Task: estimate the r2SCAN+rVV10 result for a wurtzite AlN(0001) capacitor with short-circuited Ir(110) electrodes (ferroelectric: 8 cation layers, single domain, electrodes: FCC Ir strained to the ferroelectric, interfaces: abrupt) (remark: not checked against measurements).
Answer: out-of-plane electric field in the film (negative when opposite to the polarization) -3.1 MV/cm

Q: What does optB86b-vdW on r2SCAN geometries give for a substitutional niobium impurity at the silicon site in Si2Ti (No. 70) (remark: not checked against measurements)?
A: The solution energy of Nb relative to bulk Nb and bulk Si is 1.46 eV.

Task: estimate the DFT-PBEsol result for antimony diffusion along the Σ5 (310)[001] symmetric tilt grain boundary in fcc copper (remark: the same calculation in r2SCAN missed its lab check; may depend on the cell's width).
Answer: activation energy in the easiest direction minus the bulk value -0.33 eV and ΔQ + E_seg for the direction of lowest activation energy, with ΔQ = Qgb − Q_bulk -1.36 eV

Task: estimate the r2SCAN ΔSCF result for the aluminum-aluminum pair (Al_{Ga}–Al_{Ga}) in GaInO4Zn (No. 10) (Ga and Zn ordered in rows, charge 0, atom: O with 2 Al at 1.83 Å and 1 Zn at 2.02 Å, 1.8 Å from the defect) (remark: such values missed their lab check).
Answer: O 1s binding energy shift with respect to the corresponding site in the pristine bulk -0.05 eV, O 1s core-level binding energy shift relative to the average over O sites in the perfect crystal 0.22 eV, O 1s initial-state CLS vs. the equivalent site in defect-free bulk -0.45 eV and final-state term of the O 1s CLS (referenced to the equivalent site in the defect-free bulk) 0.40 eV

Task: estimate the rev-vdW-DF2 result for C adatom overlayer on Si/Ti-terminated Ti5Si3(0001) (A = 1.44 nm²) (remark: the surface itself rearranges).
Answer: surface work function at 14.6 adsorbates/nm² 5.06 eV and average Bader charge per adsorbate at a coverage of 14.6 nm⁻² -2.09 e

Task: estimate the r2SCAN+rVV10 with PBEsol's Born charges and ε∞ result for perovskite-type SrTiO3 in which barium replaces 3 of the strontium atoms in 4 formula units (lowest arrangement found, (111) film at +2% biaxial strain, space group Pm, pseudocubic axes a ≤ b ≤ c, single domain at 0 K and fixed strain) (remark: this method missed its lab check; for one orientation of the dopants; the cell is polar, so this may be a frozen ferroelectric's response; omits the quantum motion that keeps real SrTiO3 non-polar).
Answer: minimum eigenvalue of the total (electronic + ionic) dielectric tensor 25.4, intermediate principal static relative permittivity 45.4 and largest principal static dielectric constant 56.4

Q: What does r2SCAN+rVV10 give for the etch step *WO + *F → WOF(g) (the W is an adatom, and takes F from the terrace) on W(110) with a terrace F density of 3.5 per nm² (cell area 1.13 nm²) (remark: not checked against measurements)?
A: The surface reaction energy before product desorption is -0.81 eV.

Q: What does ωB97X-D3(BJ) give for the gas-phase silylation TS for SiCl(CH3)3 + Si2H6 → CH3SiCl(CH3)SiH3 + SiH3CH3 (on the singlet potential energy surface)?
A: The Si-C distance (breaking bond) is 2.18 Å, the Mayer bond order of the scissile silicon–carbon bond is 0.59, the d(Si–Si) of the breaking bond is 2.57 Å, the breaking Si···Si Mayer bond order is 0.46, the forming Si–Si bond length is 2.51 Å and the Mayer bond index of the incipient Si–Si bond is 0.52.

Q: What does r2SCAN+rVV10 give for AlEt3 adsorbed on fluorinated monoclinic HfO2(-111), with 18.3 F per nm² (0.76 intact molecules per nm²) (remark: partly dissociated, with a bond stretched by over 18%; the surface is metastable, as it has a lower form; a bond of the surface opens)?
A: The surface preparation energy (distortion to the adsorption geometry) is 2.07 eV, the adsorbate distortion energy is 2.96 eV, the interaction energy (E_int) of the distorted fragments, adsorbate and surface is -6.28 eV and the adsorption energy contribution from nonlocal vdW correlation is -0.68 eV.

Task: estimate the ωB97X-D3(BJ) result for gaseous CClI3⁺ (doublet, rearranged, cation of: chlorotriiodomethane).
Answer: r(C-Cl) 1.717 Å and shortest d(C–I) 2.093 Å

Task: estimate the ωB97X-D3(BJ) (ωB97X-V for some structures) result for the gas-phase silylation Ni(acac)2 + SiH4 → Ni(SiH3)(acac) + Hacac (Hacac: acetylacetone (enol), acac: acetylacetonate) (remark: a ground state's spin is unsure).
Answer: S(TS) − S(separated reactants) at 298 K and 1 bar on the triplet path -137.8 J/(mol K) and zero-point correction to the triplet barrier height measured from the separated reactants -4.9 kJ/mol

Q: What does transition-state theory on r2SCAN+rVV10 give for the reaction Si-H* + Ru(tmm)(CO)3 → Si-Ru(CO)3(tmm·H)* (Ru(tmm)(CO)3 = tricarbonyl(trimethylenemethane)ruthenium) at a full inhibitor layer of butylphosphonic acid (bound by BuPO3H2 + H* → PC4H10O3* + H2; 5.1 per nm²), less one molecule per cell, on Si(100)-(2×1), with one H on each dimer atom (1.18 nm² cell, gas at 10 Pa) (remark: not checked against measurements; a surface atom is drawn up, over an unknown barrier; from a constrained structure, not a true saddle; other bonds change too; with estimated vibrations)?
A: The log10 A (s⁻¹), reaction from the adsorbed state, 250 °C is 14.4 and the log10 of the forward rate constant from the adsorbed state (s⁻¹) at 250 °C is -44.5.

Task: estimate the r2SCAN+rVV10//rev-vdW-DF2 result for the solid compound Ga(C6H15N)Cl3 (C6H15N denotes the species with SMILES CCN(CC)CC) (molecular crystal, space group Pna21, 4 formula units per primitive cell, hypothetical packing copied from the Al analogue, an ordered model of a disordered crystal) (remark: the same calculation in rev-vdW-DF2 missed its lab check on differences between like compounds).
Answer: electronic sublimation energy (no vibrational corrections) 114.4 kJ/mol and heat of sublimation at 298 K (approximated as static energy − 2RT) 109.4 kJ/mol

Q: What does r2SCAN+rVV10 give for Hf(NEt2)4 adsorbed on hydroxylated anatase TiO2(001), with 4.7 terminal OH per nm² (coverage 0.39 per nm², intact) (remark: the gap nearly closes, so it's sensitive to the cell and method; the real surface's reconstruction is left out; at best metastable, as a reacted form is lower in r2SCAN+rVV10)?
A: The surface preparation energy (distortion to the adsorption geometry) is 0.02 eV, the adsorbate distortion energy is 0.10 eV, the interaction energy (E_int) of the distorted fragments, adsorbate and surface is -1.17 eV and the adsorption energy contribution from nonlocal vdW correlation is -0.81 eV.

Task: estimate the LAK on r2SCAN geometries result for a Zn atom (bonded to 4 O; 3.34 Å from the defect) at an O vacancy holding one H (charge -1; as H on metal; the missing O was bonded to 4 Zn; nearest metals Zn at 1.4 Å, Zn at 1.6 Å, Zn at 1.8 Å, Zn at 2.2 Å and Zn at 3.6 Å) in amorphous Ga-Zn mixed oxide with a molar Ga-to-Zn ratio of 1:5 (remark: such values missed their lab check; a learned potential made the glass; metals trap two of the electrons, and in HSE06 such forms are almost never as stable as charge +1).
Answer: QCC C_Q for Zn-67 17.6 MHz

Q: What does r2SCAN+rVV10 give for monoclinic P21/c ZrO2 with 3.12% cation-site Ca doping and 1.56% of O sites vacant for charge compensation (in-plane cell vectors of the polar phase's (111) plane scaled by +2% biaxial strain, own orientation of lowest energy, one special quasi-random Zr31CaO63 cell) (remark: not checked against measurements)?
A: The smallest of the three pseudocubic lattice parameters is 4.984 Å, the median of the three pseudocubic lattice parameters is 5.143 Å and the length of the longest pseudocubic cell edge is 5.347 Å.

Q: What does DFT-HSE06 give for a substitutional nitrogen impurity (N_O) in amorphous In-Ga-Zn-O of composition In:Ga:Zn = 2:1:2 (O site originally coordinated by two Zn at 2.03 and 2.08 Å and two In at 2.11 and 2.25 Å) (remark: a learned potential made the glass; not checked against measurements, and a related check on crystals missed; one site in one model)?
A: The ΔE_rxn of O vacancy filling (½N2 reference, charge 0 → -1, EF = EC, negative when favored) is 0.77 eV and the ΔE_rxn of O vacancy filling (½N2 reference, charge +2 → -1, EF = EC, negative when favored) is 1.43 eV.

Q: What does harmonic transition-state theory on RPBE//rev-vdW-DF2 give for the reaction C2H5* → CH3* + CH2* on Ni-terminated δ-Ni2Si(100) (axes b < a < c)?
A: The log10 of the forward rate constant in s⁻¹ at 200 °C is 3.0, the log10 of the forward rate constant in s⁻¹ at 300 °C is 4.8, the log10 of the forward rate constant in s⁻¹ at 400 °C is 6.1 and the log10 of the backward rate constant in site⁻¹ s⁻¹ at 300 °C and unit coverages is 8.4.

Task: estimate the DD-PBE0 result for oxygen interstitial (O_i) in a-In-Ga-Zn-O with In:Ga:Zn = 5:1:3 (at a site where it rests at charge 0 as a peroxide ion, with O bonded to Ga at 2.03 Å, Zn at 2.14 Å, In at 2.37 Å, and O bonded to Zn at 2.13 Å, Zn at 2.21 Å, In at 2.31 Å) (remark: a learned potential made the glass; not checked against measurements, and a related check on crystals missed; one site in one model).
Answer: charge-state transition level (2−/0) under the CBM 0.96 eV and charge-state transition level (2−/0) referenced to the VBM 1.92 eV

Q: What does DFT-r2SCAN give for a Zn atom (neighbours O at 1.92, 1.98, 2.13 and 2.29 Å; H at 1.69 Å; nearest metal Ga at 2.99 Å; 1.69 Å from the defect) at interstitial H (charge -1; as H on metal; nearest metals Zn at 1.7 Å, In at 2.0 Å, Ga at 2.5 Å, Zn at 3.0 Å and In at 3.1 Å) in amorphous In-Ga-Zn oxide (In:Ga:Zn = 4:2:3) (remark: not checked against measurements; a learned potential made the glass; usually not the lowest form at this charge; includes a lasting rearrangement of the glass; without the cell's charged background, about 0.2 eV higher per unit of positive charge; with the core hole its sign may differ)?
A: The Zn 1s BE shift (initial state only) vs. mean Zn BE of the defect-free film is 0.21 eV and the initial-state ΔBE(Zn 1s) vs. the same atom without the defect is -0.09 eV.

Q: What does rev-vdW-DF2 give for Al(CH3)3* dissociation into Al(CH3)2* and CH3* on the Al/Ir-terminated IrAl(110) surface (remark: this method missed its lab check; the path may not begin at the reactant's pose; no saddle was found on the path)?
A: The apparent activation energy along the proposed path, relative to the reactant in the gas phase is -1.81 eV.

Task: estimate the PBE0-D3(BJ)//ωB97X-D3(BJ) result for the dissociative (e,2e) reaction of gas-phase NbO2F leading to neutral NbOF and the O⁺ ion (remark: not checked against measurements).
Answer: thermochemical threshold Eth(0 K) 20.41 eV

Task: estimate the r2SCAN on r2SCAN+rVV10 geometries result for a surface Si atom (bonded to 3 Co and 2 Si, and to O of the adsorbate; level with the adsorbate-free surface's top heavy atom) beside intact adsorbed N2O on uncovered (111) face of CoSi2 with a terminal silicon–cobalt–silicon trilayer (surface coverage 0.91 nm⁻²) (remark: at best metastable, as a reacted form is lower).
Answer: ground-state q_Bader(Si) 1.14 e and Bader charge of Si with the core hole (hole charge included) 0.32 e

Task: estimate the DFT-PBEsol result for Rh-Al divacancy in RhAl (Pm-3m) (remark: the same calculation in r2SCAN missed its lab check on diffusion in compounds).
Answer: diffusion energy barrier 1.92 eV, Ea of diffusion including the defect formation energy, stoichiometric compound at 300 °C 4.00 eV and migration barrier relative to the lowest metastable state along the path 1.77 eV

Q: What does RPBE on r2SCAN+rVV10 geometries give for a short-circuited VN(111)/AlN(0001)/VN(111) capacitor with a wurtzite film and V-terminated electrodes (tFE = 8 cation layers, VN (rock salt) strained to the FE, abrupt interfaces, single domain) (remark: the same calculation in r2SCAN+rVV10 missed its lab check; the electrode is strained by up to 5.6%; an electrode reconstructed; includes any change in the interface's bonding)?
A: The ΔφBn on switching P from pointing toward the electrode to pointing away from it is -1.26 eV.

Task: estimate the rev-vdW-DF2 result for SiHI2(ads) on Si-terminated t-MoSi2(112) (O precoverage = 12.1 nm⁻²) (A = 1.24 nm²) (remark: the surface itself rearranges; the layer has a lower arrangement that the search missed; may include a further rebuilding of the surface).
Answer: shortest I–Si bond length between adsorbate and surface 2.97 Å, minimum Si-Si bond length between adsorbate and surface 2.41 Å, d_max(I-Si) within the adsorbate 2.51 Å and intra-adsorbate Si–H bond length 1.50 Å

Q: What does RPA@PBEsol//r2SCAN+rVV10 give for the reaction HF(g) → HF(surface, split or whole) on HF-modified α-MoO3(010) (10.8 molecules/nm² adsorbed on the bare surface) (cell area 1.29 nm²) (remark: not checked against measurements; a rebuilt layer, which a real surface needn't reach; the slab may be too thin)?
A: The avg. reaction energy, zero to current coverage is -0.24 eV.

Task: estimate the DFT-HSE06 result for the fluorine-hydrogen pair (F_{O}–H_{i}) in HfO4Zr (No. 7) (ordered phase of the alloy, minimum-energy defect configuration at each q) (remark: not checked against measurements).
Answer: lowest principal value of the force dipole tensor at defect charge q = -2, Fermi level at the top of the valence band (positive when it dilates the crystal) 0.1 eV, median eigenvalue of Pij for q = -2 and EF = Ev (positive = lattice expansion) 9.9 eV and maximum eigenvalue of the elastic dipole tensor Pij for q = -2 and EF = E_VBM (positive = expansive) 18.8 eV

Q: What does PBEsol ΔSCF on r2SCAN+rVV10 geometries give for a C atom (bonded to 2 H, N and C; one of 3 alike) of gaseous triethylamine (NEt3) (gas phase, single molecule)?
A: The C 1s binding energy (referenced to the vacuum level, calibrated to one measured line) is 291.10 eV and the C 1s binding energy shift relative to C bonded to 4 H in gas-phase CH4 is 0.26 eV.

Q: What does ωB97M-V//ωB97X-D3(BJ) give for the gas-phase dissociative ionization e⁻ + Hf(NH2)3 → Hf(NH2)2⁺ + NH2 + 2 e⁻ (remark: not checked against measurements)?
A: The thermochemical threshold Eth(0 K) is 10.61 eV.

Q: What does HISS give for a substitutional nitrogen impurity (N_O) in amorphous In-Ga-Zn-O of composition In:Ga:Zn = 2:1:1 (EF = EC, relative to ½N2 and ½O2, O site with neighbors Ga (1.86 Å), Ga (1.88 Å), Zn (2.10 Å) and In (2.14 Å) in the pristine host) (remark: a learned potential made the glass; not checked against measurements, and a related check on crystals missed; a single hole may be bound too weakly; one site in one model)?
A: The E_f (q = 0) is 5.27 eV.

Q: What does ωB97M-V//ωB97X-D3(BJ) give for gaseous Mo(CO)3(PMe3) (name: tricarbonyl(trimethylphosphine)molybdenum) (remark: not checked against measurements)?
A: The vertical ionization potential is 7.21 eV, the first adiabatic ionization energy is 6.79 eV, the EA_vert is 0.77 eV, the adiabatic electron affinity is 0.88 eV and the VDE (anion) is 1.02 eV.